Simulation summary

α-cristobalite SiO2(101) with 4.9 single silanols per nm², band of the O-H stretch of weakly hydrogen-bonded OH bonded to Si (the lower in wavenumber of 2 such; one mode per cell) at the reacting site before the step O-H* + Hf(MeCp)2Me(OMe) → O-Hf(MeCp)2Me* + MeOH, 1.6 nm² cell
functional: PBEsol
remark: not checked against measurements; rough, from few k-points
total in-plane IR intensity per cell (both components added): 520 km/mol

a-InGaZnO₄ (6.9 OH/nm²), band of the O-H stretch of hydrogen-bonded OH bonded to Ga and In (one mode per cell) at the reacting site before the step O-MoO2Cl* + H2O → O-MoO2(OH)* + HCl (earlier: MoO2Cl2 binds at O-H and loses Cl as HCl), supercell cross-section 1.2 nm²
functional: PBEsol
remark: not checked against measurements; one small patch, and a learned potential made the glass; rough, from few k-points
total in-plane IR intensity per cell (both components added): 2300 km/mol

otherwise hydrogen-saturated 2×1 silicon (001) surface, band of the Si-Cl stretch of Cl bonded to Si (one mode per cell) at the reacting site before the step Cl* + H* → HCl(g) (with both atoms from the first of two neighbouring top atoms that aren't dimerised (SiH-Cl and SiH-H); each site atom also has an outer H), supercell cross-section 2.4 nm²
functional: PBEsol
remark: not checked against measurements; rough, from few k-points
total in-plane IR intensity per cell (both components added): 8.0 km/mol

β-Si₃N₄(0001) with surface densities of 6.0 nm⁻² for NH₂ and 6.0 nm⁻² for NH, band of the scissor of NH2 bonded to Si (4 modes per cell) at the reacting site after the step Ru(dmbd)(CO)3 → Ru(dmbd)(CO)2* + CO (dmbd = 2,3-dimethylbutadiene), supercell cross-section 1.5 nm²
functional: rev-vdW-DF2
remark: not checked against measurements; the product may have lower forms
per-cell infrared absorption intensity for light polarized normal to the surface: 81 km/mol